Simulation summary

tetragonal O4 Si1 Zr1 [I41/amd, #141], defect pair of an Al-for-Si substitution and a La-for-Zr substitution
functional: PBE0
(−1/−2) defect level above the top of the valence band: 1.46 eV